Relaxed structures from a DFT study of an Al vacancy near the interface of Si3N4 on the polar faces of Al0.25Ga0.75N

They can include metastable forms and reference structures, such as a clean host or a free molecule. Learned potentials proposed many of the starting structures, and made any amorphous part.

A periodic cell (Al19Ga55H21N146Si50, charge +1), relaxed in r2SCAN:
291
Lattice="11.4786 0 0 -0.4415 11.4701 0 -0.3003 -0.2072 23.7841" pbc="T T T"
H 7.249 10.35 0.014
N 10.198 1.24 0.482
N 0.01 6.666 0.539
N 9.166 4.437 0.683
N 6.98 2.01 0.802
N 6.065 5.052 0.76
N 10.544 9.718 0.794
N 4.288 11.113 0.786
N 3.793 2.792 0.881
N 0.773 3.575 0.875
N 8.267 7.394 0.902
N 5.222 8.084 0.868
N 2.086 8.923 0.865
N 1.63 0.458 0.959
N 7.456 10.452 0.997
N 3.041 5.92 1.068
Ga 8.739 2.528 1.232
Ga 10.097 7.895 1.296
Al 9.235 11.004 1.291
Ga 6.528 0.301 1.417
Ga 3.354 0.933 1.435
Al 0.404 1.724 1.35
Ga 5.68 3.227 1.394
Ga 10.937 4.909 1.391
Ga 7.81 5.596 1.44
Al 0.813 10.229 1.388
Ga 2.577 4.212 1.524
Al 4.76 6.324 1.498
Ga 1.691 7.105 1.496
Ga 6.958 8.658 1.529
Ga 3.882 9.346 1.46
N 8.81 2.536 3.249
N 9.23 10.972 3.213
N 0.383 1.801 3.278
N 11.02 4.896 3.309
N 5.07 6.39 3.301
N 10.073 7.874 3.258
N 0.838 10.116 3.308
N 6.518 0.218 3.368
N 3.486 0.989 3.391
N 5.666 3.326 3.361
N 7.879 5.537 3.36
N 6.955 8.66 3.441
N 3.859 9.305 3.395
N 2.643 4.219 3.689
Ga 1.684 0.469 3.922
Ga 10.098 1.254 3.934
Ga 7.017 2.019 3.921
Ga 9.236 4.311 3.942
Al 6.125 5.07 3.94
Ga 0.084 6.724 3.857
Ga 8.319 7.35 3.945
Ga 10.521 9.662 3.902
Ga 0.725 3.533 4.027
Al 5.221 8.066 3.974
Al 2.103 8.914 3.965
Ga 7.459 10.453 3.952
Ga 4.341 11.138 4.017
Ga 3.988 2.72 4.072
N 2.803 5.466 4.246
N 2.901 5.569 5.612
N 6.113 4.991 5.838
N 2.164 8.795 5.845
N 1.697 0.423 5.893
N 10.093 1.197 5.885
N 6.999 1.932 5.895
N 0.75 3.486 5.948
N 9.263 4.278 5.893
N -0.016 6.535 5.857
N 8.331 7.336 5.888
N 5.175 8.09 5.865
N 10.529 9.63 5.856
N 7.419 10.434 5.909
N 3.933 2.659 5.981
N 4.373 11.079 5.967
Al 1.688 7.066 6.419
Al 6.55 0.186 6.525
Ga 8.77 2.476 6.511
Al 10.982 4.79 6.51
Ga 7.891 5.536 6.483
Ga 4.868 6.295 6.465
Ga 10.115 7.846 6.488
Ga 6.984 8.624 6.484
Al 3.895 9.325 6.503
Ga 0.812 10.109 6.537
Ga 9.202 10.887 6.537
Ga 3.461 0.88 6.588
Ga 0.364 1.673 6.577
Ga 5.699 3.218 6.56
Ga 2.553 3.863 6.564
N 1.75 7.033 8.301
N 6.534 0.186 8.427
N 8.762 2.474 8.45
N 10.996 4.765 8.401
N 7.824 5.525 8.415
N 4.81 6.27 8.409
N 10.115 7.874 8.435
N 6.941 8.593 8.426
N 3.917 9.293 8.387
N 3.422 0.955 8.536
N 0.416 1.659 8.533
N 5.636 3.249 8.502
N 2.611 3.954 8.486
N 0.849 10.145 8.5
N 9.21 10.882 8.485
Ga 9.2 4.286 9.024
Al 6.11 4.997 9.044
Ga -0.031 6.572 9.005
Ga 8.32 7.332 8.997
Al 5.218 8.057 9.005
Ga 10.082 1.2 9.119
Ga 6.989 1.963 9.103
Al 3.908 2.707 9.12
Ga 0.828 3.48 9.143
Ga 3.02 5.767 9.079
Ga 2.157 8.811 9.09
Ga 7.425 10.377 9.081
Ga 4.315 11.093 9.074
Al 1.716 0.408 9.176
Ga 10.556 9.656 9.179
N 9.195 4.293 10.942
N 6.125 4.981 10.932
N -0.009 6.62 10.924
N 8.345 7.359 10.902
N 5.207 8.052 10.887
N 3.903 2.733 11.008
N 2.966 5.812 11.016
N 7.426 10.387 11.039
N 4.265 11.016 11.007
N 1.681 0.42 11.088
N 10.066 1.27 11.055
N 7.041 1.958 11.066
N 0.816 3.469 11.13
N 2.178 8.772 11.053
N 10.556 9.728 11.191
Ga 10.967 4.848 11.525
Ga 6.981 8.569 11.55
Ga 6.463 0.144 11.599
Al 8.788 2.56 11.583
Ga 5.67 3.207 11.637
Ga 7.86 5.603 11.577
Ga 4.782 6.248 11.557
Ga 10.099 7.876 11.591
Al 3.927 9.234 11.594
Ga 3.468 0.932 11.721
Al 0.351 1.677 11.659
Al 1.671 7.044 11.671
Ga 2.604 4.028 11.788
Ga 9.127 10.999 11.761
Ga 0.94 10.085 11.865
H 0.232 1.489 13.236
H 3.668 1.088 13.289
N 6.093 0.016 13.429
N 8.946 2.941 13.383
N 10.794 5.197 13.445
N 5.006 6.105 13.449
N 6.975 8.274 13.436
N 8.073 5.764 13.488
N 1.393 7.145 13.538
N 9.989 7.809 13.483
N 4.055 8.685 13.54
N 5.575 3.139 13.729
N 2.95 4.275 13.655
N 9.025 -0.01 13.8
N 1.566 9.824 13.805
H 6.548 3.395 13.941
H -0.017 4.531 13.871
Si 9.147 4.562 13.933
H 4.258 9.623 13.927
Si 8.391 7.412 14.002
Si 5.487 7.616 14.041
Si -0.215 6.839 14.113
Si 4.552 4.655 14.215
H 0.446 2.654 14.303
Si 2.38 8.34 14.312
H 9.325 10.968 14.357
Si 5.623 1.35 14.467
Si 6.961 11.184 14.488
Si 8.848 1.721 14.567
N 0.55 3.397 15.006
Si 2.171 3.907 15.124
Si 0.897 10.61 15.102
N 7.272 1.387 15.151
N 1.533 0.811 15.375
N 10.671 10.659 15.525
N 9.201 4.325 15.601
N 3.371 2.751 15.713
N 8.46 7.862 15.707
N 4.663 0.48 15.776
N 10.1 1.843 15.769
N 5.686 7.664 15.751
N 6.589 10.184 15.793
N 4.707 4.849 15.945
N -0.386 6.8 15.864
Si 10.616 3.466 16.034
N 2.807 8.055 16
Si -0.094 0.817 16.134
Si 3.025 1.19 16.149
H 9.033 5.119 16.205
N 1.948 5.266 16.245
Si 7.034 8.595 16.299
Si 9.802 7.594 16.746
Si 4.369 7.941 16.746
N 1.282 10.027 16.743
Si 4.537 3.361 16.846
Si 5.268 10.875 16.783
H 6.428 2.087 16.94
Si 0.499 5.765 17.006
Si 3.44 5.41 17.055
Si -0.369 10.208 17.147
N 4.241 9.587 17.385
N 11.072 4.224 17.472
Si 2.507 9.178 17.453
N 5.698 2.387 17.591
H 6.806 6.059 17.699
N 2.591 1.368 17.797
N 10.291 8.93 17.789
N -0.144 0.325 17.86
N 9.395 6.447 17.942
N 6.843 0.136 18.038
N 4.052 6.718 17.954
N 7.079 8.781 18.013
N 3.49 4.022 18.059
H 2.03 0.633 18.2
N 0.605 6.765 18.442
H 8.75 2.156 18.497
Si 7.925 6.009 18.654
Si 7.367 10.377 18.738
Si 2.665 2.751 18.8
Si 10.061 3.904 18.913
Si 5.912 1.297 19.02
N 9.643 2.222 18.981
N 8.352 4.445 19.205
Si 10.565 6.53 19.224
N 2.105 8.873 19.194
Si 10.361 0.7 19.273
N 8.974 10.689 19.362
Si 10.107 9.314 19.492
Si 6.495 8.144 19.579
Si 4.269 6.301 19.68
N 4.973 -0.032 19.831
N 1.291 3.051 19.834
Si 1.602 7.292 19.795
N 10.928 4.999 19.94
N 3.798 2.33 19.997
N 5.419 4.926 20.031
N 2.56 5.883 20.136
N 7.496 6.883 20.107
N 4.887 7.947 20.133
N 6.39 2.499 20.244
N 9.9 7.79 20.171
N 6.634 9.776 20.18
Si 7.105 4.065 20.3
N 2.135 0.347 20.385
N -0.033 9.913 20.448
Si 1.713 10.09 20.439
Si 1.124 4.68 20.475
Si 4.885 3.396 20.623
Si 3.767 0.773 20.674
Si 4.779 9.765 20.666
Si 1.119 1.626 20.919
N 10.981 0.963 21.003
H -0.396 10.722 20.967
Si 8.693 7.4 21.323
N 0.705 7.402 21.421
H 0.16 8.264 21.372
N 3.135 9.911 21.54
Si 7.262 10.122 21.774
N 8.37 0.313 22.022
N 7.346 4.343 22.041
N 0.783 4.865 22.196
N 9.546 6.057 22.219
N 8.21 8.776 22.178
H 7.561 0.861 22.339
N 4.491 3.682 22.282
N 5.529 10.184 22.272
N 4.056 0.982 22.363
Si 9.81 1.289 22.369
N 1.656 2.326 22.415
N 10.121 3.071 22.4
H 5.478 6.174 22.391
Si -0.163 6.275 22.498
Si 8.956 4.436 22.69
Si 5.76 4.783 22.794
Si 4.043 10.861 22.816
Si 3.401 2.459 22.921
Si 0.378 3.392 22.918
H 4.956 7.939 23.632
H 1.838 8.6 23.63
H 10.187 9.489 23.553
H 7.898 7.339 23.674

A periodic cell (Al19Ga55H21N146Si50, charge +1), relaxed in r2SCAN:
291
Lattice="11.4786 0 0 -0.4415 11.4701 0 -0.3003 -0.2072 23.7841" pbc="T T T"
H 7.28 10.321 0.011
N 10.211 1.196 0.466
N 0.013 6.632 0.5
N 9.162 4.412 0.677
N 6.06 5.019 0.742
N 2.183 8.907 0.65
N 10.528 9.649 0.729
N 6.992 1.989 0.778
N 3.819 2.711 0.825
N 0.73 3.516 0.834
N 5.233 8.06 0.844
N 4.307 11.098 0.772
N 8.249 7.35 0.886
N 7.473 10.424 0.997
N 3.054 5.837 1.132
Ga 8.741 2.507 1.241
N 1.612 0.351 1.273
Ga 1.734 7.134 1.301
Ga 10.073 7.839 1.298
Al 0.828 10.053 1.289
Al 9.26 10.961 1.284
Ga 6.553 0.285 1.419
Al 0.373 1.693 1.396
Ga 5.68 3.195 1.391
Ga 10.944 4.883 1.383
Ga 3.394 0.896 1.468
Ga 2.553 4.072 1.524
Ga 7.8 5.559 1.451
Al 4.791 6.303 1.479
Ga 6.963 8.632 1.533
Ga 3.91 9.333 1.453
N 1.248 7.764 3.116
N 0.814 9.37 3.088
N 8.803 2.521 3.25
N 9.279 10.938 3.207
N 0.291 1.824 3.301
N 5.68 3.328 3.346
N 10.979 4.909 3.297
N 5.112 6.434 3.272
N 9.936 7.816 3.256
N 6.568 0.226 3.367
N 3.572 0.956 3.405
N 2.501 3.776 3.361
N 7.839 5.511 3.368
N 6.957 8.668 3.44
N 3.957 9.345 3.388
Ga 1.76 0.79 3.922
Ga 7.012 2.035 3.936
Ga 10.485 9.557 3.893
Ga 10.075 1.236 3.963
Ga 3.956 2.81 4.024
Ga 0.774 3.609 4.011
Ga 9.216 4.294 3.954
Al 6.087 5.062 3.976
Ga -0.15 6.687 3.976
Ga 8.24 7.319 3.976
Al 5.256 8.09 4.014
Ga 7.486 10.447 3.965
Al 2.325 8.881 4.092
Ga 4.411 11.15 4.053
N 1.703 0.473 5.837
N 10.553 9.652 5.841
N 10.098 1.229 5.904
N 7 1.969 5.906
N 0.771 3.558 5.947
N 9.268 4.309 5.903
N 6.116 5.042 5.864
N -0.027 6.585 5.913
N 8.328 7.363 5.914
N 5.205 8.145 5.895
N 2.202 8.871 5.926
N 7.442 10.464 5.918
N 3.912 2.751 5.952
N 4.395 11.129 5.996
N 2.998 5.853 6.058
Al 6.574 0.225 6.541
Ga 8.769 2.513 6.522
Ga 2.583 4.066 6.522
Al 10.99 4.824 6.533
Ga 7.875 5.56 6.503
Ga 4.777 6.322 6.5
Al 1.721 7.1 6.506
Ga 10.105 7.881 6.529
Ga 6.984 8.652 6.512
Ga 0.834 10.157 6.528
Ga 9.225 10.917 6.542
Ga 3.482 0.967 6.568
Ga 0.377 1.755 6.564
Ga 5.683 3.271 6.553
Al 3.936 9.371 6.565
N 6.551 0.222 8.442
N 10.998 4.806 8.425
N 7.836 5.557 8.439
N 1.715 7.12 8.401
N 3.936 9.336 8.438
N 3.429 1 8.523
N 0.426 1.703 8.525
N 8.769 2.509 8.461
N 5.641 3.287 8.507
N 2.615 3.998 8.505
N 4.849 6.325 8.492
N 10.108 7.921 8.467
N 6.954 8.636 8.454
N 0.853 10.207 8.499
N 9.225 10.917 8.49
Ga 9.207 4.32 9.036
Ga -0.041 6.615 9.039
Ga 8.318 7.365 9.017
Al 5.236 8.091 9.043
Ga 10.096 1.238 9.111
Ga 6.993 2.005 9.101
Al 3.905 2.76 9.109
Ga 0.848 3.525 9.135
Al 6.116 5.039 9.058
Ga 3.031 5.821 9.066
Ga 2.159 8.872 9.118
Ga 7.44 10.412 9.088
Ga 4.324 11.142 9.076
Al 1.725 0.46 9.171
Ga 10.569 9.699 9.187
N 8.349 7.385 10.926
N 5.218 8.092 10.928
N 3.911 2.763 11.012
N 9.2 4.316 10.958
N 6.136 5.003 10.954
N 2.97 5.845 11.034
N -0.017 6.648 10.958
N 7.441 10.414 11.048
N 4.27 11.056 11.012
N 1.694 0.457 11.095
N 10.077 1.298 11.055
N 7.048 1.982 11.071
N 0.821 3.498 11.138
N 2.184 8.814 11.083
N 10.567 9.758 11.206
Ga 10.97 4.87 11.53
Ga 6.475 0.169 11.591
Al 8.794 2.582 11.582
Ga 5.68 3.232 11.63
Ga 7.867 5.624 11.584
Ga 4.787 6.275 11.55
Ga 10.101 7.907 11.605
Ga 6.99 8.601 11.566
Al 3.934 9.273 11.609
Ga 3.483 0.969 11.717
Al 0.358 1.71 11.658
Al 1.675 7.074 11.671
Ga 2.611 4.061 11.766
Ga 9.139 11.029 11.757
Ga 0.947 10.121 11.868
H 0.234 1.512 13.237
H 3.731 1.125 13.297
N 6.099 0.001 13.421
N 8.943 2.946 13.39
N 10.79 5.204 13.456
N 8.072 5.774 13.503
N 5.004 6.11 13.457
N 1.399 7.143 13.549
N 9.992 7.82 13.498
N 6.979 8.285 13.454
N 4.056 8.693 13.56
N 5.581 3.14 13.737
N 2.964 4.273 13.665
N 9.027 -0.005 13.803
N 1.569 9.824 13.816
H 6.556 3.387 13.947
H -0.022 4.536 13.873
Si 9.145 4.567 13.939
Si 8.394 7.419 14.01
Si 5.488 7.624 14.044
H 4.26 9.628 13.955
Si -0.215 6.841 14.117
Si 4.576 4.654 14.22
H 0.443 2.655 14.292
Si 2.384 8.341 14.315
Si 5.615 1.337 14.441
H 9.327 10.97 14.354
Si 6.963 11.177 14.483
Si 8.841 1.719 14.565
N 0.546 3.394 15.002
N 7.263 1.38 15.145
Si 2.159 3.914 15.129
Si 0.889 10.598 15.108
N 1.522 0.802 15.37
N 10.665 10.646 15.532
N 9.198 4.322 15.607
N 3.351 2.754 15.713
N 8.463 7.858 15.716
N 4.656 0.474 15.763
N 10.094 1.836 15.771
N 5.686 7.653 15.756
N 6.585 10.176 15.788
N -0.385 6.793 15.869
Si 10.611 3.458 16.03
N 4.715 4.837 15.95
N 2.805 8.043 16.008
Si -0.105 0.805 16.134
Si 3.02 1.177 16.129
H 9.039 5.116 16.213
N 1.949 5.264 16.247
Si 7.033 8.587 16.296
Si 4.37 7.93 16.749
N 1.278 10.02 16.749
Si 4.542 3.35 16.842
Si 9.803 7.583 16.751
Si 5.267 10.869 16.774
H 6.425 2.069 16.927
Si 0.493 5.754 17.006
Si 3.442 5.4 17.055
Si -0.372 10.195 17.152
N 4.237 9.581 17.378
N 11.076 4.207 17.471
Si 2.502 9.165 17.452
N 5.692 2.363 17.579
H 6.811 6.038 17.684
N 2.585 1.353 17.778
N 10.296 8.913 17.795
N -0.146 0.314 17.862
N 9.398 6.429 17.942
N 6.846 0.121 18.031
N 3.485 4.004 18.05
N 4.053 6.704 17.954
N 7.076 8.766 18.008
H 1.988 0.63 18.155
N 0.603 6.744 18.442
H 8.745 2.137 18.493
Si 7.924 5.987 18.644
Si 7.365 10.359 18.733
Si 2.663 2.728 18.788
Si 10.058 3.883 18.909
Si 5.906 1.274 19.011
N 9.639 2.203 18.977
N 8.353 4.425 19.197
Si 10.565 6.509 19.227
N 2.105 8.845 19.188
Si 10.353 0.68 19.272
N 8.971 10.668 19.358
Si 10.103 9.293 19.497
Si 6.495 8.125 19.57
Si 4.272 6.279 19.676
N 4.972 -0.071 19.808
N 1.302 3.022 19.833
Si 1.602 7.263 19.79
N 10.934 4.974 19.934
N 3.815 2.293 19.96
N 5.419 4.899 20.01
N 2.563 5.855 20.128
N 7.489 6.859 20.096
N 4.888 7.923 20.127
N 6.392 2.474 20.229
N 9.894 7.767 20.171
N 6.632 9.754 20.171
Si 7.105 4.041 20.291
N 2.133 0.316 20.355
Si 1.712 10.06 20.429
Si 1.129 4.65 20.47
N -0.033 9.881 20.455
Si 3.765 0.737 20.64
Si 4.884 3.369 20.603
Si 4.777 9.734 20.656
Si 1.115 1.586 20.906
N 10.977 0.93 20.993
H -0.394 10.696 20.968
Si 8.684 7.369 21.315
N 0.698 7.356 21.405
H 0.162 8.225 21.37
N 3.131 9.877 21.531
Si 7.257 10.095 21.767
N 8.361 0.283 22.015
N 7.331 4.316 22.029
N 0.779 4.818 22.187
N 9.53 6.016 22.195
N 8.205 8.748 22.167
H 7.557 0.828 22.349
N 4.058 0.943 22.321
N 4.476 3.653 22.254
N 5.527 10.151 22.259
Si 9.799 1.257 22.365
N 1.639 2.256 22.416
N 10.092 3.035 22.371
H 5.453 6.138 22.374
Si -0.184 6.229 22.477
Si 8.938 4.4 22.685
Si 5.747 4.75 22.783
Si 4.051 10.836 22.804
Si 3.409 2.409 22.894
Si 0.351 3.338 22.899
H 2.041 8.671 23.425
H 10.072 9.39 23.498
H 4.975 7.939 23.611
H 7.864 7.282 23.66

A periodic cell (Al19Ga55H21N146Si50, charge +1), relaxed in r2SCAN:
291
Lattice="11.4786 0 0 -0.4415 11.4701 0 -0.3003 -0.2072 23.7841" pbc="T T T"
H 7.265 10.328 0.014
N 10.201 1.204 0.466
N 0.04 6.632 0.524
N 9.173 4.41 0.674
N 6.096 5.023 0.735
N 6.991 1.987 0.787
N 3.842 2.726 0.819
N 0.743 3.53 0.828
N 5.244 8.074 0.84
N 2.137 8.911 0.797
N 10.565 9.683 0.81
N 4.305 11.095 0.772
N 8.296 7.371 0.915
N 1.643 0.435 0.975
N 7.469 10.429 0.997
N 3.101 5.817 1.081
Ga 8.742 2.505 1.246
Ga 10.13 7.86 1.336
Al 9.249 10.97 1.308
Ga 6.541 0.281 1.429
Al 0.389 1.701 1.364
Ga 5.69 3.203 1.398
Ga 10.948 4.878 1.399
Al 4.83 6.308 1.444
Ga 1.754 7.091 1.411
Al 0.843 10.176 1.398
Ga 3.384 0.914 1.452
Ga 2.568 4.068 1.509
Ga 7.831 5.574 1.453
Ga 6.977 8.636 1.539
Ga 3.906 9.335 1.482
N 5.13 6.43 3.244
N 9.227 10.938 3.224
N 0.326 1.735 3.272
N 8.785 2.51 3.252
N 2.488 3.761 3.344
N 10.954 4.841 3.31
N 1.495 7.333 3.273
N 10.061 7.851 3.291
N 0.857 10.109 3.302
N 6.53 0.215 3.372
N 3.5 0.935 3.39
N 5.663 3.321 3.351
N 7.853 5.532 3.371
N 6.958 8.649 3.447
N 3.9 9.326 3.406
Ga 1.684 0.472 3.928
Ga 6.994 2.018 3.938
Ga 10.545 9.647 3.922
Ga 10.077 1.232 3.951
Ga 3.924 2.752 4.013
Ga 0.763 3.515 3.996
Ga 9.203 4.276 3.961
Al 6.094 5.054 3.974
Ga -0.071 6.601 4.003
Ga 8.303 7.343 3.974
Al 5.219 8.092 4.013
Al 2.15 8.89 4.006
Ga 7.461 10.447 3.972
Ga 4.357 11.135 4.04
N 1.69 0.465 5.896
N 10.09 1.224 5.9
N 6.985 1.959 5.908
N 3.902 2.739 5.945
N 0.759 3.537 5.938
N 9.252 4.295 5.91
N 6.11 5.036 5.86
N -0.047 6.558 5.946
N 8.325 7.36 5.913
N 5.189 8.134 5.893
N 2.161 8.864 5.899
N 10.535 9.653 5.876
N 7.421 10.459 5.925
N 4.37 11.124 5.99
N 2.991 5.836 6.09
Al 6.546 0.213 6.536
Ga 8.758 2.498 6.521
Ga 5.669 3.262 6.544
Ga 2.564 4.036 6.516
Al 10.979 4.802 6.536
Ga 7.871 5.556 6.498
Ga 4.779 6.318 6.5
Al 1.701 7.107 6.485
Ga 10.101 7.875 6.528
Ga 6.971 8.644 6.503
Al 3.892 9.36 6.53
Ga 9.209 10.913 6.544
Ga 3.454 0.957 6.57
Ga 0.376 1.734 6.568
Ga 0.826 10.15 6.551
N 6.535 0.214 8.441
N 10.989 4.789 8.431
N 7.828 5.551 8.437
N 1.71 7.108 8.395
N 6.944 8.627 8.45
N 3.92 9.327 8.421
N 3.421 0.995 8.534
N 0.413 1.696 8.54
N 8.756 2.499 8.463
N 5.631 3.281 8.504
N 2.604 3.988 8.504
N 4.839 6.317 8.49
N 10.1 7.912 8.473
N 0.843 10.195 8.527
N 9.211 10.913 8.497
Ga 9.196 4.309 9.032
Ga -0.049 6.603 9.029
Ga 8.31 7.359 9.012
Al 5.223 8.089 9.029
Ga 10.085 1.232 9.114
Ga 6.981 1.995 9.094
Al 3.898 2.749 9.106
Ga 0.837 3.512 9.136
Al 6.109 5.031 9.052
Ga 3.02 5.812 9.059
Ga 2.151 8.862 9.114
Ga 7.428 10.405 9.08
Ga 4.309 11.13 9.066
Al 1.716 0.453 9.175
Ga 10.557 9.691 9.186
N 8.342 7.379 10.925
N 5.211 8.086 10.921
N 3.905 2.759 11.014
N 9.192 4.31 10.958
N 6.131 4.998 10.951
N 2.965 5.837 11.034
N -0.021 6.641 10.955
N 7.434 10.407 11.045
N 4.263 11.046 11.01
N 1.69 0.454 11.108
N 10.07 1.294 11.062
N 7.04 1.975 11.07
N 0.817 3.493 11.145
N 2.179 8.805 11.085
N 10.558 9.752 11.21
Ga 10.963 4.865 11.524
Ga 4.783 6.271 11.542
Ga 6.469 0.16 11.582
Al 8.786 2.576 11.581
Ga 5.676 3.227 11.622
Ga 7.862 5.619 11.579
Ga 10.095 7.901 11.597
Ga 6.984 8.595 11.559
Al 3.927 9.266 11.603
Ga 3.482 0.962 11.713
Al 0.35 1.706 11.662
Al 1.67 7.067 11.666
Ga 2.606 4.055 11.76
Ga 9.133 11.022 11.751
Ga 0.939 10.114 11.86
H 0.224 1.519 13.244
H 3.764 1.132 13.299
N 6.1 -0.01 13.416
N 8.935 2.945 13.391
N 10.784 5.202 13.454
N 8.066 5.772 13.502
N 5.004 6.107 13.454
N 9.989 7.812 13.495
N 6.976 8.284 13.452
N 1.399 7.135 13.551
N 4.055 8.688 13.559
N 5.582 3.137 13.737
N 2.971 4.271 13.671
N 9.027 -0.007 13.803
N 1.566 9.817 13.817
H 6.56 3.378 13.943
H -0.028 4.532 13.868
Si 9.141 4.564 13.938
H 4.259 9.624 13.949
Si 8.391 7.418 14.009
Si 5.487 7.624 14.043
Si -0.218 6.836 14.116
Si 4.588 4.65 14.221
H 0.445 2.66 14.29
Si 2.383 8.338 14.313
Si 5.609 1.329 14.426
H 9.327 10.968 14.351
Si 6.964 11.173 14.479
Si 8.839 1.715 14.563
N 0.546 3.398 15.004
N 7.258 1.375 15.138
Si 2.154 3.923 15.136
Si 0.891 10.597 15.107
N 1.525 0.802 15.367
N 10.667 10.648 15.533
N 9.197 4.326 15.608
N 3.344 2.763 15.72
N 8.465 7.859 15.716
N 4.655 0.476 15.759
N 10.093 1.839 15.77
N 5.688 7.652 15.755
N 6.585 10.174 15.786
N 4.723 4.838 15.95
N -0.382 6.796 15.87
Si 10.609 3.461 16.03
N 2.808 8.044 16.008
Si -0.105 0.808 16.132
Si 3.023 1.176 16.124
H 9.04 5.122 16.211
N 1.954 5.271 16.25
Si 7.035 8.587 16.297
Si 4.374 7.932 16.749
N 1.282 10.023 16.749
Si 4.552 3.353 16.842
Si 9.806 7.588 16.751
Si 5.271 10.872 16.771
H 6.429 2.066 16.918
Si 0.495 5.759 17.009
Si 3.45 5.404 17.056
Si -0.368 10.2 17.153
N 4.238 9.584 17.373
N 11.08 4.212 17.47
Si 2.504 9.167 17.455
N 5.697 2.359 17.572
H 6.819 6.045 17.688
N 2.59 1.356 17.775
N 10.301 8.918 17.796
N -0.139 0.319 17.861
N 9.406 6.436 17.945
N 6.851 0.121 18.027
N 3.494 4.005 18.047
N 4.06 6.707 17.953
N 7.082 8.768 18.009
H 1.972 0.645 18.14
N 0.61 6.748 18.445
H 8.757 2.141 18.491
Si 7.933 5.992 18.647
Si 7.372 10.361 18.734
Si 2.672 2.73 18.79
Si 10.067 3.886 18.909
Si 5.913 1.274 19.009
N 9.648 2.207 18.977
N 8.364 4.428 19.191
Si 10.572 6.514 19.231
N 2.111 8.85 19.188
Si 10.363 0.686 19.277
N 8.979 10.674 19.357
Si 10.11 9.3 19.497
Si 6.507 8.129 19.575
Si 4.283 6.283 19.677
N 4.98 -0.069 19.804
N 1.31 3.03 19.828
Si 1.611 7.27 19.795
N 10.942 4.978 19.935
N 3.829 2.295 19.953
N 5.431 4.903 19.999
N 2.573 5.861 20.127
N 7.505 6.864 20.1
N 4.898 7.926 20.126
N 6.404 2.476 20.221
N 9.903 7.774 20.175
N 6.643 9.757 20.174
Si 7.122 4.038 20.287
N 2.142 0.323 20.35
Si 1.72 10.067 20.431
Si 1.139 4.657 20.472
N -0.025 9.889 20.453
Si 3.776 0.739 20.642
Si 4.898 3.373 20.597
Si 4.786 9.74 20.66
Si 1.125 1.593 20.907
N 10.988 0.935 20.995
H -0.387 10.7 20.972
Si 8.697 7.375 21.328
N 0.707 7.367 21.408
H 0.173 8.237 21.374
N 3.138 9.884 21.527
Si 7.265 10.1 21.773
N 8.367 0.29 22.007
N 7.354 4.317 22.02
N 4.498 3.658 22.248
N 0.793 4.832 22.188
N 9.551 6.026 22.206
N 8.212 8.752 22.173
H 7.562 0.834 22.341
N 4.076 0.949 22.317
N 5.532 10.155 22.258
Si 9.806 1.261 22.374
N 1.663 2.287 22.398
N 10.111 3.041 22.366
H 5.476 6.138 22.368
Si -0.162 6.243 22.503
Si 8.958 4.404 22.688
Si 5.774 4.75 22.778
Si 4.054 10.838 22.811
Si 3.428 2.417 22.891
Si 0.367 3.351 22.896
H 4.984 7.977 23.609
H 1.925 8.686 23.562
H 10.202 9.443 23.571
H 7.931 7.314 23.689
